Calculated properties

rev-vdW-DF2 predicts that Pd_Si in δ-Ni2Si(100) (Ni termination, depth 3.1 Å) (c > a > b cell setting) (remark: this method missed its lab check on pure metals; a whole plane shifted sideways, so it may depend on the slab's size) has a segregation energy (from the like site 3.5 Å deep, negative if this site is favored) of 0.07 eV.
r2SCAN gives substitutional Nb on the Pt site at the maximum of the generalized stacking fault energy (GSFE) curve for 1/6[11-2] slip on the (111) plane in Pt in #225 (remark: not checked against measurements) a segregation energy (on the site nearest the fault plane, negative if bound) of -0.062 eV, a segregation energy (on the lowest site near the fault, negative if bound) of -0.087 eV and a change in the fault energy per 1% of sites (estimated for a dilute random solution) of -8.0 mJ/m².
RPBE on r2SCAN geometries predicts that Fe_Ni at the (112) APB in AlNi in #221 (fault vector 1/2[11-1]) (remark: not checked against measurements) has a segregation energy (on the site nearest the fault plane, negative if bound) of 0.063 eV.
RPBE on rescaled rev-vdW-DF2 geometries gives the Ge_Si defect 0.4 Å beneath the Sc-terminated (010) surface of ScSi (c shortest, b longest axis (c < a < b)) (remark: the same calculation in rev-vdW-DF2 missed its lab check on pure metals; run without spin, though it may be magnetic; reference state: run without spin, though it may be magnetic) a segregation energy (from the like site 5.4 Å deep, negative if this site is favored) of -0.15 eV.
PBEsol on r2SCAN geometries predicts that interstitial N at the I2 stacking fault on (0001) in Re in P63/mmc (remark: not checked against measurements) has a segregation energy (on the lowest site in the fault, negative if bound) of -0.164 eV.
BEEF-vdW on rescaled rev-vdW-DF2 geometries gives Hf in place of one N atom in the top plane of the N-terminated ε-TaN(10-11) surface (Hf relaxes off the site) (remark: the same calculation in rev-vdW-DF2 missed its lab check on pure metals; reference state: metastable, as a structure with a displaced host atom lies over 1 eV lower) a segregation energy (from the like site 4.8 Å deep, negative if this site is favored) of -7.69 eV.
HSE06 on r2SCAN geometries (VASP) predicts that Sc_Cd at the (0001) I2 stacking fault in CdSe in #186 (charge state +1) (remark: not checked against measurements; uncertain by about 0.01 eV from the potential step across the fault) has a segregation energy (on the site nearest the fault plane, negative if bound, from the side of the polar fault on which the guest's energy is lower) of 0.054 eV and a segregation energy (on the lowest site near the fault, negative if bound, from the side of the polar fault on which the guest's energy is lower) of 0.016 eV.
r2SCAN gives substitutional Ru on the Zr site at the coherent (111) twin boundary with the mirror plane on the cation layer in NZr in #225 (remark: not checked against measurements; the reference site may not be converged; a lower structure may be missing) a segregation energy (on the site nearest the fault plane, negative if bound) of -0.329 eV and a change in the fault energy per 1% of sites (estimated for a dilute random solution) of 5.1 mJ/m².
RPBE on r2SCAN geometries predicts that Os_Ag at the (111) intrinsic stacking fault in Ag in #225 (remark: not checked against measurements; this method finds another magnetic state) has a segregation energy (on the site nearest the fault plane, negative if bound) of 0.044 eV and a segregation energy (on the lowest site near the fault, negative if bound) of 0.002 eV.
HSE06 on r2SCAN geometries (VASP) predicts that interstitial copper at a (0001) single Shockley-type stacking fault, (3,1) in Zhdanov notation, in CSi in #186 (4H polytype, Zhdanov notation read towards the Si face, charge state +1) (remark: not checked against measurements; uncertain by about 0.005 eV from the potential step across the fault) has a segregation energy (on the lowest site near the fault's middle, negative if bound, from the side of the polar fault on which the guest's energy is lower) of 0.014 eV.
RPBE on rescaled rev-vdW-DF2 geometries gives Nb in place of one Si atom 1.4 Å below the Si-terminated MnP-type RhSi(011) surface (axes b < a < c) (remark: the same calculation in rev-vdW-DF2 missed its lab check on pure metals; a whole plane shifted sideways, so it may depend on the slab's size; reference state: a whole plane shifted sideways, so it may depend on the slab's size) a segregation energy (from the like site 4.2 Å deep, negative if this site is favored) of -0.11 eV.
r2SCAN+rVV10 on rescaled rev-vdW-DF2 geometries gives Rh in place of one Si atom in the top plane of the Si-terminated IrSi(011) surface (axes b < a < c) (remark: the same calculation in rev-vdW-DF2 missed its lab check on pure metals; reference state: a whole plane shifted sideways, so it may depend on the slab's size) a segregation energy (from the like site 4.5 Å deep, negative if this site is favored) of -0.85 eV.
r2SCAN (VASP) predicts that Be solute atom at an Au lattice site, coherent TB on (111), in Au in #225 (remark: not checked against measurements; a lower structure may be missing) has a segregation energy (on the site nearest the fault plane, negative if bound) of 0.009 eV and a segregation energy (on the lowest site near the fault, negative if bound) of 0.000 eV.
PBEsol on r2SCAN geometries gives the Ti vacancy at the top of the slip by 1/3[-12-10] on (10-10) in Ti in P63/mmc (remark: not checked against measurements; the defect leaves one of the sites that were tried; this method finds another magnetic state) a segregation energy (on the site nearest the fault plane, negative if bound) of -0.564 eV.
rev-vdW-DF2 gives Ga_Ti in Ti5Si3(0001) (Si/Ti-terminated, site depth 1.1 Å) (remark: this method missed its lab check on pure metals; reference state: run without spin, though it may be magnetic) a segregation energy (from the like site 3.8 Å deep, negative if this site is favored) of -0.06 eV.
BEEF-vdW on rescaled rev-vdW-DF2 geometries gives Nb substituting for one Co atom at a depth of 0.9 Å in Co/Si-terminated CoSi(100) (remark: the same calculation in rev-vdW-DF2 missed its lab check on pure metals) a segregation energy (from the like site 4.3 Å deep, negative if this site is favored) of -1.57 eV.
HSE06 on r2SCAN geometries predicts that Be_Zn at the (111) intrinsic stacking fault in SZn in #216 (charge state 0) (remark: not checked against measurements) has a segregation energy (on the site nearest the fault plane, negative if bound) of 0.017 eV and a segregation energy (on the lowest site near the fault, negative if bound) of -0.002 eV.
PBEsol on r2SCAN geometries gives substitutional V on the Si site at the (111) intrinsic stacking fault in Si in #227 (charge state +1) (remark: not checked against measurements; the charge may not stay on the guest; the cell has no gap, so the charge may not stay on the guest) a segregation energy (on the site nearest the fault plane, negative if bound) of 0.048 eV and a segregation energy (on the lowest site near the fault, negative if bound) of 0.022 eV.
PBEsol on r2SCAN geometries predicts that Fe on Hf's site at the coherent twin boundary through the cations on (111) in HfN in Fm-3m (remark: not checked against measurements; the reference site may not be converged) has a segregation energy (on the site nearest the fault plane, negative if bound) of 0.508 eV and a segregation energy (on the lowest site near the fault, negative if bound) of 0.070 eV.
r2SCAN (VASP) gives interstitial copper at a coherent (111) twin boundary in GaP in #216 (twinned by rotation, not reflection, net charge +1) (remark: not checked against measurements; uncertain by about 0.005 eV from the potential step across the fault) a segregation energy (on the lowest site in the fault, negative if bound, from the side of the polar fault on which the guest's energy is lower) of -0.017 eV.
PBEsol on r2SCAN geometries gives Ta on Ir's site at the antiphase boundary on (110) in IrAl in Pm-3m (with a shift of 1/2[1-11], after sliding sideways from the ideal structure) (remark: not checked against measurements; the guest's magnetic state differs between sites) a segregation energy (on the site nearest the fault plane, negative if bound) of -1.194 eV.
r2SCAN+rVV10 on rescaled rev-vdW-DF2 geometries gives In substituting for one N atom in the outermost layer of the TiN(100) surface (optimized geometry has In off its nominal site) (remark: the same calculation in rev-vdW-DF2 missed its lab check on pure metals; run without spin, though it may be magnetic; reference state: run without spin, though it may be magnetic) a segregation energy (from the like site 4.3 Å deep, negative if this site is favored) of -8.57 eV.
r2SCAN (VASP) gives interstitial helium at a coherent (111) twin boundary in Al in #225 (remark: not checked against measurements) a segregation energy (on the lowest site in the fault, negative if bound) of -0.240 eV.
r2SCAN predicts that W-site Si at a (110) planar stacking fault (SF) in Si2W in #139 (fault vector 1/4[1-11]) (remark: not checked against measurements; a lower structure may be missing) has a segregation energy (on the site nearest the fault plane, negative if bound) of -0.653 eV.